{"formula": "Ir7RhNi2", "sg": "P3m1", "case": "+3% uniaxial strain along [0001], other dimensions held", "xc": "DFT-r2SCAN", "mean distance to the nearest neighbour [Å]": 2.659, "shortest distance from Ni to its first shell of neighbours [Å]": 2.601, "longest distance from Ni to its first shell of neighbours [Å]": 2.710}
{"formula": "Cs4CrGeBr12", "sg": "R-3m", "case": "+3% uniaxial strain along [0001], other dimensions held", "xc": "DFT-PBEsol", "mean distance to the nearest neighbour [Å]": 2.757, "shortest distance from Cr to its first shell of neighbours [Å]": 2.456, "longest distance from Cr to its first shell of neighbours [Å]": 2.456}